Computed values

formula  space group  case  method  theoretical bandgap energy [eV]  measured
CsRbHgTe  P-43m  -  DD-r2SCANH  3.0  -
S2 Se2 Sn1 Ti1  No. 8  [010] axis strained uniaxially by -2.4%  r²SCAN  0.0  -
C18H4Cl4N4S4  No. 2  -  HSE06+D3  2.0  -
intermetallic Ti5TaRu6  No. 65  -  vdW-DF2  0.0  -
C3 Ge4 Pb1 Si6  No. 160  -  HSE06  0.0  -
tantalum arsenide  No. 62  -  HSE12  0.0  -
InNbO4  P2/c  -  GGA-PBEsol  3.2  -
F3 H6 Mn1 O3  No. 160  -  r²SCAN  0.0  -
intermetallic Ta4AlW5  No. 123  under biaxial strain of +1.2% in the (100) plane  HSE06  0.0  -
TiNi5Cu2  I4/mmm  +1.6% biaxial strain in the (001) plane, other dimensions held  HSE12  0.0  -
ordered MgSi0.25Ge0.75N2  No. 81  -  HSE06  4.5  -
Mn1 Se4 Si1  No. 12  -  optB86b-vdW  0.0  -
Cs2AuBi  Cmcm  -1.5% biaxial strain in the (001) plane  DD-RSH-CAM  1.4  -
carbon dioxide  No. 136  initialized in the P41212 phase  HSE06+D3  8.3  -
intermetallic ZrPdAuIn  No. 216  under biaxial strain of +1% in the (111) plane  r²SCAN  0.0  -
Ge1 Hf1 O3  No. 99  -  HSE06  2.4  -
intermetallic Au3Cu  No. 59  -  r²SCAN  0.0  Au3Cu (ordered L1_2, Pm-3m): band gap = 0 eV (metallic, no gap)
CaPt3Si2 (calcium platinum silicide)  No. 191  lattice parameters set to CaNi3Si2 values  HSE06  0.0  -
As2 Cs1 Mg4 Sb1  No. 123  under biaxial strain of +2% in the (100) plane  HSE06  1.5  -
intermetallic WCo7  No. 225  under biaxial strain of +1% in the (001) plane  HSE06  0.0  -
Zr2MoGe2 (zirconium molybdenum germanide)  No. 127  under biaxial strain of +2% in the (100) plane  GGA-PBEsol  0.0  -
Cu4ZnGa3  R-3m  on the lattice of Co4ZnGa3  HSE06  0.0  -
orthorhombic cesium lead bromide  No. 62  -  TPSS  3.1  -
WTi3O8 (tungsten titanium oxide)  No. 71  -  r²SCAN  0.0  -